Simulation summary

Task: estimate the binary-encounter-Bethe (BEB) theory on G0W0 levels//ωB97X-D3(BJ) result for gaseous TaHCl4 (name: tetrachlorohydridotantalum) (remark: not checked against measurements).
Answer: electron-impact ionisation rate coefficient for Maxwellian electrons at kT = 2 eV 3e-16 m³/s, electron-impact ionisation rate coefficient for Maxwellian electrons at kT = 3 eV 3.1e-15 m³/s, electron-impact ionisation rate coefficient for Maxwellian electrons at kT = 5 eV 2.3e-14 m³/s and electron-impact ionisation rate coefficient for Maxwellian electrons at kT = 10 eV 1.3e-13 m³/s

Task: estimate the LC-ωPBE-D3(BJ)/SMD//B3LYP-D4 result for Si(SiH₃)(OH)₂-H + F⁻ + NH₄⁺ (aq), Si-H bond cleavage (Si cluster) (3 extra explicit H2O, [preassociated etchant] = 1 M, associative mechanism) (remark: this method missed its lab check).
Answer: Gibbs free energy of the reactant complex relative to the separated reactants at 25 °C 15.1 kJ/mol, ΔG_TS1 relative to the sum of the isolated reactants (Si–F bond making, T = 25 °C) 34.6 kJ/mol, Gibbs free energy change for forming the intermediate adduct from the separated reactants at 25 °C 29.1 kJ/mol, Gibbs free energy of TS2 (Si–H bond cleavage with H transfer) relative to the separated reactants at 25 °C 72.1 kJ/mol and Gibbs energy ΔG of the post-reactive complex relative to the reactants at infinite separation (25 °C) -56.6 kJ/mol

Task: estimate the ωB97M-V/SMD//B3LYP-D4 result for aqueous hydrolysis of the Si–O bond in the Al silicate model cluster SiF₃-OAl(OH)₂(H₂O) with the assistance of H₃PO₄ (microsolvated by 3 extra waters, 1 mol/L etchant, associative route) (remark: this method missed its lab check; the metal has fewer neighbors than in many solids, so may react far more easily than its film; the metal may hold too few waters; forms with a further bridge, which can be much lower, were left out).
Answer: gas-phase electronic contribution to the activation free energy at 25 °C 239.3 kJ/mol, continuum solvation component of the Gibbs free energy barrier at 25 °C -203.1 kJ/mol, zero-point vibrational energy (ZPVE) contribution to the Gibbs energy of activation at 25 °C 0.6 kJ/mol, thermal enthalpy contribution to ΔG‡ at 25 °C -5.9 kJ/mol and −TΔ‡S (25 °C) 14.4 kJ/mol

Task: estimate the result of a mean-field microkinetic model on optB88-vdW//rev-vdW-DF2 (worse than guessing on published processes) for thermal atomic layer deposition of Ir on Ir(100) from Ir(acac)(CO)₂ and NH₃, with the metal precursor dosed first (doses: 10 Pa for 2 s then 100 Pa for 10 s, with 5 s purges, acac: acetylacetonate) (remark: this model missed its lab check; the model has no sink for the precursor's carbon, so any that stays limits growth; no sign that the precursor is stable; saturation is unsure, as dense layers rebuild the surface).
Answer: T_max of the ALD window (temperature scan from 50 to 400 °C) 400 °C

Q: What does DFT-LDA give for a GaSe-type Ga₂SeTe homobilayer with Se-terminated inner faces, Te-terminated outer faces and Ga pairs mid-layer, sliding from the AbbA BccB to the AbbA CaaC stacking (stacking listed bottom to top, anions in uppercase) (remark: the same calculation in r2SCAN+rVV10 missed its lab check)?
A: The shear soliton width (Frenkel-Kontorova model) is 3.73 nm.

Q: What does r²SCAN+rVV10 give for a short-circuited CoSi₂(001)/Hf₀.₅Zr₀.₅O₂(001)/CoSi₂(001) capacitor with a ferroelectric Pca2_1 film and Si-terminated electrodes (8 cation planes thick, ordered alloy, fluorite-type CoSi2 strained to fit the film, abrupt single-domain model, polarization counted from cubic fluorite, with 1/2 O added and 1/2 H added for each outermost cation at its top interface, polarized toward the top interface, at the interface that the polarization points away from) (remark: not checked against measurements; the electrode is strained by up to 5.1%; an electrode reconstructed)?
A: The number of contacts per unit area between film O and electrode Si atoms is 7.6 per nm², the minimum O(film)–Si(electrode) interatomic distance d_min is 1.68 angstrom, the mean contact distance between the film's oxygen and the electrode's silicon atoms is 1.68 angstrom, the number of contacts per unit area between film Zr and electrode Si atoms is 11.4 per nm², the minimum Zr(film)–Si(electrode) interatomic distance d_min is 3.10 angstrom and the mean contact distance between the film's zirconium and the electrode's silicon atoms is 3.28 angstrom.

Task: estimate the LAK on r²SCAN geometries result for a Ga atom (neighbours O at 1.95, 1.95, 1.97, 1.97 and 2.08 Å; H at 1.74 Å; nearest metal In at 2.78 Å; 1.74 Å from the defect) at an O vacancy holding one H (charge -1; as H on metal; the missing O was bonded to 2 In and 1 Ga; nearest metals Ga at 1.8 Å, In at 2.0 Å, In at 2.4 Å, In at 3.4 Å and In at 3.5 Å) in amorphous In-Ga-O with In:Ga = 2:1 (remark: such values missed their lab check; a learned potential made the glass; it may ionize in a larger cell; metals trap two of the electrons, and in HSE06 such forms are almost never as stable as charge +1; includes a lasting rearrangement of the glass).
Answer: NQCC C_Q for Ga-71 9.5 MHz and asymmetry parameter η of the electric field gradient tensor 0.67

Q: What does r²SCAN+rVV10 give for the band of the skeletal bend at CH bonded to two C and Ru (2 modes per cell) at the reacting site before the step O-Ru(C5H5)(CO)2* + H2O → O-Ru(OH)(CO)2* + CpH (earlier: RuCpEt(CO)2 binds at O-H and loses Et as C2H6) on (101) surface of α-cristobalite SiO₂ with 4.9 Q³ silanols/nm² (in-plane cell area of 1.6 nm²) (remark: not checked against measurements)?
A: The out-of-plane IR intensity per cell is 8.4 km/mol.

Task: estimate the r2SCAN meta-GGA result for interstitial H near the interface of orthorhombic HfO2(100) on amorphous SiO2 (4.0 Å into the orthorhombic HfO2 from interface 2, bonded to 1 O at charge +1, bonded to 3 Hf at charge -2, Fermi level at the VBM of orthorhombic HfO2, against H2 molecules) (remark: one site in one model; its depth differs with its charge; not checked against measurements).
Answer: E_form(q = -2) 9.36 eV

Q: What does transition-state theory on RPBE//r²SCAN+rVV10 give for the etch step (*Ge)(*GeH)2GeH + HBr(g) → (*GeH)2GeHBr + *GeH (HBr breaking the Ge-Ge back bond) on Ge(110) with a monolayer of H (one on each outermost Ge atom) (simulation cell of 1.36 nm²) (remark: r2SCAN+rVV10 missed its lab check on barriers)?
A: The log10(r/s⁻¹) for barrier crossing per vacant site from the gas at 1 Torr and 25 °C is -35.2, the log10(r/s⁻¹) for barrier crossing per vacant site from the gas at 1 Torr and 250 °C is -18.7 and the log10(r/s⁻¹) for barrier crossing per vacant site from the gas at 1 Torr and 600 °C is -9.8.

Q: What does RPBE on r²SCAN geometries give for Ag replacing Pd (Ag(Pd)) in Pd₂Si (P6̄2m, no. 189) (most favorable crystallographically distinct site) (remark: not checked against measurements)?
A: The solution energy of Ag relative to bulk Ag and bulk Pd is 0.98 eV.

Q: What does HSE06 hybrid DFT give for an O vacancy near the interface of SiO2 on relaxed Si0.25Ge0.75(001) (1.6 Å into the amorphous SiO2 from interface 2, at a site bonded to 2 Si) (remark: one site in one model; one charge is only metastable; this method missed its lab check)?
A: The (+2/0) charge transition level above the a-SiO₂ VBM is 3.10 eV, the (+2/0) charge transition level below the CBM of amorphous SiO₂ is 4.37 eV, the trap energy ET − EV for the +1/0 transition, with respect to the Si₀.₂₅Ge₀.₇₅ valence band is -2.45 eV, the energy from the +1/0 defect transition level up to the Si₀.₂₅Ge₀.₇₅ CBM is 3.28 eV, the (+1/0) charge transition level above the a-SiO₂ VBM is 1.93 eV and the (+1/0) charge transition level below the CBM of amorphous SiO₂ is 5.54 eV.